Simulation summary

With r²SCAN, we obtain for WHf2N2 in I4/mmm a formation energy of -1.3 eV/atom. With HSE, we obtain for GaZn2CuTe4 in Pmn21 a calculated band gap of 1.8 eV.